DD-r2SCAN run on HfO2 (Pca21), Y on Hf's site, net spin 1 μB at charge 0 and 0 μB at charge -1 (remark: the same atoms are lower as another defect; such values missed their lab check) finished: effective vibrational energy ħΩ of the charge 0 state along the 0/-1 configuration coordinate = 26 meV, Franck–Condon energy EFC in final charge state -1, from the ground-state geometry of initial charge state 0 = 1.36 eV, mean number of phonons emitted (Huang–Rhys factor) on relaxing in charge state -1 from the charge 0 geometry = 41, effective vibrational energy ħΩ of the charge -1 state along the 0/-1 configuration coordinate = 28 meV, emission linewidth at 0 K for electron capture by the 0 charge state = 0.55 eV